Q: What does r²SCAN give for Gd2(C2O4)(HPO3)2·4H2O [P-1]?
A: The single-crystal elastic constant C45 is -3.7 GPa, the single-crystal elastic constant C46 is 0.4 GPa and the single-crystal elastic constant C56 is 1.6 GPa.

Task: estimate the r²SCAN+U result for LiSrNiF6 [P-31c, trigonal].
Answer: single-crystal elastic constant C11 94.0 GPa, single-crystal elastic constant C12 43.1 GPa, single-crystal elastic constant C13 48.9 GPa, single-crystal elastic constant C33 94.2 GPa, single-crystal elastic constant C44 41.4 GPa and single-crystal elastic constant C15 17.8 GPa

Task: estimate the r²SCAN+rVV10 result for Tl2Mn2SnSe6 [C2/m].
Answer: μ_Mn 3.95 Bohr magnetons and μ_Sn 0.05 Bohr magnetons

Task: estimate the HSE06 result for CsBrF2 [Pnma, orthorhombic].
Answer: theoretical bandgap 5.1 eV

Q: What does r²SCAN give for SnSbP2 [R-3m, rhombohedral] (remark: metallic, and in good metals electrons carry most of the heat)?
A: The bulk-to-shear modulus ratio is 1.89, the longitudinal elastic wave velocity (vl) is 4.86 km/s, the transverse elastic wave velocity vt is 2.70 km/s, the average speed of sound is 3.01 km/s, the Debye temperature is 321 K and the lower limit of lattice thermal conductivity is 0.73 W m-1 K-1.

Q: What does r²SCAN+rVV10 give for Y4Sb2PS [P2/m, monoclinic]?
A: The heat of formation is -1.7 eV/atom.

Task: estimate the r²SCAN result for Sr2CrPt4Ga3 [P-4m2, tetragonal].
Answer: heat of formation -0.8 eV/atom

Task: estimate the r²SCAN result for Sc2ZnGa8 [P4/mmm, tetragonal].
Answer: unscreened Drude ħω_p 5.80 eV, lowest of the three principal unscreened plasma energies 5.66 eV, position of the lowest plasmon resonance 14.27 eV, −ε′/ε″ (633 nm) 0.42, solar absorptance αs (opaque) 27 % and daylight transmittance of a 10 nm film 13 %

Task: estimate the r²SCAN result for La3Pd4Zn7 [C2/m, monoclinic].
Answer: incompressibility 89 GPa

Task: estimate the r²SCAN+rVV10 result for Na3TbAc2S6 [C2/m, monoclinic].
Answer: conduction-band density-of-states effective mass 0.88 m0, conduction-band effective DOS at 300 K 2.1e+19 cm^-3, ΔE to next CB 0.48 eV, hole effective mass 2.1 m0, hole DOS effective mass 4.7 m0 and NV (300 K) 2.6e+20 cm^-3

Q: What does r²SCAN give for Ba12CaAu6 [Im-3, cubic]?
A: The heat of formation is -0.5 eV/atom.

Q: What does r²SCAN give for ZnSe [R3m, rhombohedral]?
A: The electron effective mass is 0.14 m0.
Experimentally, ZnSe (cubic, F-43m) has an electron mass of 0.16 m_e.

Q: What does HSE06 give for BaMgZn2F8 [P-1, triclinic]?
A: The theoretical bandgap is 6.8 eV.

Q: What does r²SCAN+rVV10 give for Rb2Hg2SnTe4 [C2/m]?
A: The heat of formation is -0.6 eV/atom.

Q: What does r²SCAN give for CsLiN2H4S2O6 [P-1]?
A: The average Bader volume of Cs is 37.1 Å3, the average Bader volume of Li is 3.1 Å3, the average Bader volume of N is 15.7 Å3, the average Bader volume of H is 3.1 Å3, the average Bader volume of S is 3.9 Å3 and the average Bader volume of O is 18.3 Å3.

Task: estimate the r²SCAN+rVV10 result for Cs2Tl3Cl5 [C2/m].
Answer: VB1–VB2 splitting 0.17 eV

Q: What does r²SCAN+rVV10 shifted to the HSE06 gap give for Cs3ScPu2Te6 [C2/m]?
A: The theoretical absorption edge offset above Eg is 0.28 eV, the direct absorption onset at α = 10 μm⁻¹ is 2.83 eV, the α_dir(589 nm) is 1.1 per μm and the theoretical maximum power conversion efficiency of a 0.5 μm thick solar cell from direct absorption is 16.6 %.

Q: What does r²SCAN give for Sc6BiSb3As2 [C2/m, monoclinic]?
A: The EFG Vzz (Bi) is 5.79 ×10²¹ V/m², the asymmetry parameter of the electric field gradient at Bi is 0.51, the Bi NQCC (absolute value) is 59.0 MHz, the maximum bismuth nuclear quadrupole resonance (NQR) frequency is 9.63 MHz, the EFG Vzz (As) is -1.16 ×10²¹ V/m² and the asymmetry parameter of the electric field gradient at As is 0.35.

Q: What does r²SCAN + spin-orbit coupling give for V2O3(SeO3)2 [P21/c, monoclinic]?
A: The valence-band spin-splitting energy is 0.00 meV, the spin-splitting parameter α of the valence band is 0.00 eV Å, the conduction band spin-splitting energy is 0.00 meV and the SOC-induced spin-splitting parameter α (conduction band) is 0.00 eV Å.

Task: estimate the r²SCAN result for RuIr2 [P-3m1, trigonal].
Answer: V/N 14 A^3/atom

Q: What does r²SCAN give for Y5Pd2As [I4/mcm, tetragonal]?
A: The single-crystal elastic constant C11 is 107 GPa, the single-crystal elastic constant C12 is 49.4 GPa, the single-crystal elastic constant C13 is 68.8 GPa, the single-crystal elastic constant C33 is 72.4 GPa, the single-crystal elastic constant C44 is 40.3 GPa and the single-crystal elastic constant C66 is 28.5 GPa.

Q: What does r²SCAN give for Sr3Zn3Ga8 [C2/m]?
A: The ε2^inter(0.5 eV) is 94, the ε2^inter(0.75 eV) is 55, the ε2^inter(1 eV) is 42, the ε2^inter(1.25 eV) is 39, the ε2^inter(1.5 eV) is 34 and the ε2^inter(2 eV) is 21.

Q: What does r²SCAN give for HfMnRhPt [I-4m2]?
A: The V/N is 16 A^3/atom.

Q: What does r²SCAN give for Sr3Ag9Al2 [Immm, orthorhombic]?
A: The resistivity × MFP, worst axis is 26.7 ×10⁻¹⁶ Ω m².

Q: What does HSE06 give for Cs3PmAc2Se6 [C2/m] (remark: 4f levels left out)?
A: The theoretical bandgap is 3.0 eV.

Q: What does r²SCAN give for Sc4Ir2PdZn [R-3m, rhombohedral]?
A: The occupation n_3d per Sc atom is 1.9, the mean energy of the filled scandium 3d states measured from the Fermi level is -2.60 eV, the occupation n_5d per Ir atom is 8.1, the mean energy of the filled iridium 5d states measured from the Fermi level is -2.98 eV, the occupation n_4d per Pd atom is 9.3 and the mean energy of the filled palladium 4d states measured from the Fermi level is -3.86 eV.

Q: What does r²SCAN give for Y3Sc3RhSi2 [Amm2, orthorhombic]?
A: The single-crystal elastic constant C44 is 47.0 GPa, the single-crystal elastic constant C55 is 60.3 GPa and the single-crystal elastic constant C66 is 59.6 GPa.

Q: What does r²SCAN give for HfNb4Sb4 [I4/m, tetragonal]?
A: The DOS at EF is 0.43 per eV per atom.

Q: What does r²SCAN+rVV10 shifted to the HSE06 gap give for C30H34 [P-1, triclinic]?
A: The theoretical absorption edge offset above Eg is 0.00 eV, the direct absorption onset at α = 10 μm⁻¹ is 2.98 eV, the α_dir(589 nm) is 4.1 per μm and the theoretical maximum power conversion efficiency of a 0.5 μm thick solar cell from direct absorption is 31.6 %.

Task: estimate the HSE06 result for K2PbNiO4 [C2, monoclinic].
Answer: theoretical bandgap 1.8 eV

Task: estimate the r²SCAN result for Na2MnVSe4 [P2/m].
Answer: avg. Bader charge (Na) 0.85 e, avg. Bader charge (Mn) 1.21 e, avg. Bader charge (V) 1.43 e and avg. Bader charge (Se) -1.09 e

Q: What does r²SCAN+rVV10 shifted to the HSE06 gap give for Na2PmErTe4 [P2/m, monoclinic]?
A: The index of refraction at 589 nm for light polarized perpendicular to the ab-plane is 2.77, the real part of the refractive index for E ∥ b at 589 nm is 3.11 and the refractive index along the a axis at 589 nm is 3.11.